Computed values

Co3RuSi8 (Pm-3m) by DFT-PBEsol => computed band gap Eg 0.0 eV
Sb3InGa2Se6Te3, two-dimensional structure by DFT-HSE06 => computed band gap Eg 0.7 eV
tetragonal thallium indium diselenide (1 0 1) surface (I4/mcm, #140), 7.8 Å film by HSE06@PBE => computed band gap Eg 1.9 eV; vs experiment: bulk TlInSe2 (I4/mcm): band gap 1.2 eV (indirect)
hydrophilite (calcium chloride), (0 1 0) face, 16.2 Å film by HSE06@PBE => computed band gap Eg 6.8 eV; vs experiment: bulk CaCl2 (Pnnm): band gap 10.5 eV (single crystal, XPS and quantum yield)
NbOBrI (C2, #5), two-dimensional structure, 2 layers by r2SCAN+rVV10 => computed band gap Eg 1.1 eV
GeCSi10 (Cm, #8) by GFN1-xTB (tight binding) => computed band gap Eg 0.2 eV
orthorhombic indium monosulfide (0 0 1) surface (Pnnm, #58), 3.9 Å film by HSE06@PBE => computed band gap Eg 2.1 eV; vs experiment: bulk InS (orthorhombic, Pnnm): band gap 1.9 eV
GaPN2O (0 1 0) surface (Cm, #8), 8.8 Å film by DFT-PBEsol => computed band gap Eg 2.8 eV
Al3InN4 (11-20) surface (P3m1, #156), 8.0 Å film by HSE06@PBE => computed band gap Eg 2.5 eV
SiGeO4 (I41md, #109) by HSE06@PBE => computed band gap Eg 5.3 eV
eta carbide (Fe2C), (0 0 1) face, 4.2 Å film by DFT-PBE => computed band gap Eg 0.0 eV
SnHfS4, film, in (110) orientation,, about 8 Å thick ({100} on the underlying cubic axes), with Te for the outermost S by DFT (LDA) => computed band gap Eg 0.3 eV
chalcopyrite cadmium silicon arsenide (1 1 0) surface, 8.5 Å film by HSE06@PBE => computed band gap Eg 1.5 eV; vs experiment: bulk CdSiAs2 (chalcopyrite, I-42d): band gap 1.6 eV (298 K)
BN, (110) film, about 8 Å thick by DFT-PBEsol => computed band gap Eg 2.4 eV
Lu2Si3N4O3 (1 0 0) surface (P-421m, #113), 11.4 Å film by HSE06@PBE => computed band gap Eg 2.7 eV
Zn2HgSeTe2 (Imm2, #44) by DFT-PBE => computed band gap Eg 0.3 eV
ZnCdMgO3 (0 1 0) surface (Cm, #8), 10.0 Å film by HSE06@PBE => computed band gap Eg 2.9 eV
hafnium titanate (1 0 0) surface (I-4m2, #119), 3.9 Å film by HSEsol => computed band gap Eg 5.4 eV; vs experiment: HfTiO4 (orthorhombic, Pbcn): optical gap 3.42 eV (film, annealed, indirect allowed transition, XPS Hf:Ti 0.38:0.62, optical absorption)
ZnCdTe2 (11-20) surface (R3m, #160), 8.9 Å film by DFT-PBEsol => computed band gap Eg 1.6 eV
ZnBeO2 (11-20) surface (P3m1, #156), 7.4 Å film by DFT-HSE06 => computed band gap Eg 4.1 eV
strontium disilicide (11-20) surface (R-3m, #166), 5.8 Å film by DFT-PBEsol => computed band gap Eg 0.0 eV; vs experiment: bulk SrSi2 (SrSi2 type, P4332): band gap 0.04 eV (thermal gap from carrier density at 180-300 K, Hall carrier density)
SnSeS, two-dimensional structure by HSE06@PBE => computed band gap Eg 1.8 eV
BiSb3S3Te3 (Cm, #8) by PBEsol+D3(BJ) => computed band gap Eg 0.4 eV
Al2PAs (R3m), (11-20) surface, 3.9 Å film by DFT (LDA) => computed band gap Eg 2.0 eV